Computed values

When a neutral Li antisite on the Ta site in ferroelectric LiO$_{3}$Ta (40-atom cell, from the pure elements) is calculated with LDA (remark: doubtful: it includes the strain energy of another functional's geometry), the formation energy E$_{f}$ is 14.03 eV.